Simulation summary

RbTaS3 (Cmc21) / r²SCAN+rVV10 / magnetic moment: 0.00 μB per atom
TlMoO3 (Fd-3m) / DFT-r2SCAN / largest atomic moment: 0.51 μB / magnetisation: 0.14 T / size of the spin polarisation at Fermi level: 91 % / lead of parallel spins over the best other order: 38 meV per magnetic atom
VMo2C2 (Cm) / DFT-r2SCAN / bulk modulus: 261 GPa
Te7Br2 (C2/m) / rev-vdW-DF2 / magnetic moment: 0.00 μB per atom
TiWBr6 (P42/m) / r²SCAN+U / calculated band gap: 1.39 eV
CuNi2(HPO4)2(OH)2 (P21/c) / a test of r²SCAN's magnetic order (no splitting calculated) / mean altermagnetic splitting in HSE06: 0.000 eV
Lu2InC (P63/mmc) / DFT-r2SCAN / magnetic moment: 0.00 μB per atom
CsSnF3 (R-3) / DFT-HSE06 / calculated band gap: 4.77 eV
LiTl9Mn3F24 (R3m) / r²SCAN+U / formation energy: -2.30 eV per atom
NaAu3 (R-3m) / DFT-r2SCAN / magnetic moment: 0.00 μB per atom
AcAl2Si2 (I4/mmm) / DFT-r2SCAN / bulk modulus: 64 GPa
NaAl4As3Te2 (Amm2) / HSEsol / volume: 25.5 Å³ per atom
B20 manganese monosilicide / DFT-PBE / density: 5.98 g/cm³ / cohesive energy: 4.68 eV/atom / states at Fermi level: 0.55 per eV per atom; vs measured: density 5.9 g/cm³ (cubic)
GeMo2Si3N8 (P3m1) / DFT-r2SCAN / density: 5.12 g/cm³ / energy above competing phases: -2 meV/atom / cohesive energy: 5.72 eV/atom
FeCrV2O8 (Pmma) / r²SCAN+U / formation energy: -2.22 eV per atom
K2Lu2MnO5 (R3m) / DFT-r2SCAN / formation energy: -2.76 eV per atom
Y3CI3 (P-31m) / DFT-r2SCAN / density: 5.11 g/cm³ / cohesive energy: 4.55 eV/atom / states at Fermi level: 0.31 per eV per atom
Sr2TiReO6 (I4/m) / DFT-r2SCAN / magnetisation: 0.00 T / size of the spin polarisation at Fermi level: 0.0 % / lead of parallel spins over the best other order: -191.6 meV per magnetic atom
potassium thiogallate (I-42d) / DFT-PBE / volume: 26.3 Å³ per atom
Sr2PtGeO6 (I4/m) / DFT-HSE06 / calculated band gap: 1.71 eV
V2P2O7 (C2/m) / r²SCAN+rVV10 / largest atomic moment: 2.22 μB / magnetisation: 0.00 T / lead of parallel spins over the best other order: -36 meV per magnetic atom
Rb2Cu2ZrS4 (P42/mcm), element: Cu / PBEsol, harmonic / root-mean-square displacement of Cu along one axis at 298 K by PBEsol: 0.127 Å
K2HgTe2 (I4/mmm) / DFT-HSE06 / calculated band gap: 2.18 eV
palladium chloride (R-3) / r²SCAN+rVV10 / calculated band gap: 1.21 eV